Calculated properties

compound & system & method & remark & result \\
\hline
phosphosilicate glass (PSG) with P:Si = 1:8 (Si32P4O74 model) & one Xe atom, static structure, most stable location in one simulation box, center-to-nearest-atom distance in undisturbed glass: 3.25 Å, shortest contact: Xe···O 3.32 Å & r²SCAN+rVV10 & the glass is a bond-switching model & harmonic wavenumber of the guest with the glass held still (highest mode) 60 cm-1; harmonic wavenumber of the guest with the glass held still (2nd highest mode) 40 cm-1; harmonic wavenumber of the guest with the glass held still (3rd highest mode) 30 cm-1 \\
amorphous Al3O3N network & one H2 molecule, transition-state structure in a ring of 5 Al, 2 N and 3 O atoms at the bottleneck of a single cell, with a closest contact of 1.71 Å (H–O), centered 1.67 Å from the nearest atom in the unperturbed amorphous network & r²SCAN+rVV10 & a learned potential made the glass; bonds of the glass change; for the intact gas, which may also react with the glass & harmonic wavenumber of the guest with the glass held still (highest mode) 4160 cm-1; harmonic wavenumber of the guest with the glass held still (2nd highest mode) 1230 cm-1; harmonic wavenumber of the guest with the glass held still (3rd highest mode) 920 cm-1; harmonic wavenumber of the guest with the glass held still (4th highest mode) 880 cm-1; harmonic wavenumber of the guest with the glass held still (5th highest mode) 620 cm-1 \\
amorphous Ta2O5 network & one H2 molecule, single-cell bottleneck in a ring containing 8 tantalum and 8 oxygen atoms, center-to-nearest-atom distance 1.5 Å in the pristine glass, closest approach 1.86 Å between H and O, evaluated at the transition state & r²SCAN+rVV10 & a learned potential made the glass; bonds of the glass change; a lower path may be missing; the top is approximate, as no saddle converged & harmonic wavenumber of the guest with the glass held still (highest mode) 3960 cm-1; harmonic wavenumber of the guest with the glass held still (2nd highest mode) 1310 cm-1; harmonic wavenumber of the guest with the glass held still (3rd highest mode) 970 cm-1; harmonic wavenumber of the guest with the glass held still (4th highest mode) 580 cm-1; harmonic wavenumber of the guest with the glass held still (5th highest mode) 490 cm-1 \\
amorphous Si3N4 network & one H2 molecule, static structure, most stable location in one simulation box, center-to-nearest-atom distance in undisturbed glass: 2.55 Å, shortest contact: H···N 2.20 Å & r²SCAN+rVV10 & a learned potential made the glass; for the intact gas, which may also react with the glass & harmonic wavenumber of the guest with the glass held still (highest mode) 4200 cm-1; harmonic wavenumber of the guest with the glass held still (2nd highest mode) 650 cm-1; harmonic wavenumber of the guest with the glass held still (3rd highest mode) 610 cm-1; harmonic wavenumber of the guest with the glass held still (4th highest mode) 510 cm-1; harmonic wavenumber of the guest with the glass held still (5th highest mode) 420 cm-1; harmonic wavenumber of the guest with the glass held still (6th highest mode) 270 cm-1 \\